With r²SCAN, we obtain for Na2Rh2NpS6 [C2/m] a formation energy of -1.22 eV per atom.
With r²SCAN, we obtain for TiAs2O7 [P21/c] a distance to the next valence band of 0.00 eV.
With r²SCAN, we obtain for MgFeB4 [Pbam, #55] a mean Bader basin volume (Mg) of 4.9 Å³, a mean Bader basin volume (Fe) of 9.3 Å³ and a mean Bader basin volume (B) of 9.2 Å³.
With HSE06, we obtain for LaPmBr5 [P21/m] (remark: 4f levels left out) a computed band gap of 0.93 eV.
Calculations on Ti2Pd2Cu2InGa [P-4m2, #115] with r²SCAN yield a mean interband ε2 from 800 to 2500 nm of 31.
Calculations on NaMgSb [P4/nmm, #129] with r²SCAN+rVV10 yield an elastic constant (C11) of 70.1 GPa, an elastic constant (C12) of 5.3 GPa, an elastic constant (C13) of 16.3 GPa, an elastic constant (C33) of 56.9 GPa, an elastic constant (C44) of 14.9 GPa and an elastic constant (C66) of 13.6 GPa.
With r²SCAN+rVV10, we obtain for OsIBr3 [Cc, #9] a mean electron effective mass of 4.20 electron masses.
Calculations on TiMo3As4 [Pm, #6] with r²SCAN yield a states at the Fermi level of 0.61 per eV per atom.